DFT results

With RPBE on rescaled r²SCAN geometries, we obtain for an isolated 1.75 nm thick (100) slab of cobalt silicide (CoSi) in P2₁3, cubic (32-atomic-layer slab, Co/Si termination on both sides, each cleaved 0.87 Å above the next Co/Si layer, in-plane current along the more conductive <100> direction at 300 K) (remark: not checked against measurements; functionals differ widely on its moments) a width-normalised ballistic conductance for a chemical potential shift of -0.2 eV of 6.33 G₀/nm, a width-normalised ballistic conductance for a chemical potential shift of -0.1 eV of 5.45 G₀/nm, a width-normalised ballistic conductance for a chemical potential shift of +0.1 eV of 5.01 G₀/nm and a width-normalised ballistic conductance for a chemical potential shift of +0.2 eV of 4.85 G₀/nm.
With r²SCAN+rVV10, we obtain for a C atom (in C2H4; bonded to 2 H and C, and to 2 Ru of the surface; one of 2 alike) of the adsorbed product of the step Et* → CH2=CH2* + H* (earlier: Et is adsorbed alone) on bare (0001)-oriented ruthenium surface (adsorbate coverage of 0.99 per nm²) (remark: the product may have lower forms) a shortest C–H bond length of 1.09 Å, a largest bonded C–H distance of 1.14 Å, a length of the C–C bond of 1.45 Å, a shortest C–Ru bond length to the surface of 2.18 Å, a max. C-Ru bond length (adsorbate-substrate) of 2.33 Å and a z coordinate relative to the highest non-hydrogen atom of the slab without adsorbate of 1.9 Å.